First-principles data

- rock salt indium(II) telluride: DFT-PBEsol density of states within about 0.2 eV of the Fermi energy 0.461 states/eV per atom, average Fermi velocity 10.10 10⁵ m/s
- Ta2CoRu5 (space group I4/mmm): DFT-PBEsol density of states within about 0.4 eV of the Fermi energy 1.103 states/eV per atom, modulus of rigidity (Hill average) 137.6 GPa, Hill-averaged Young's modulus 357.7 GPa, highest Γ-point phonon frequency of the simulation cell 255.1 cm⁻¹, TaCo3–TaRu3 mixing energy (Pm-3m endmembers as reference) 18.53 meV/atom, Poisson's ratio (Voigt–Reuss–Hill average) 0.300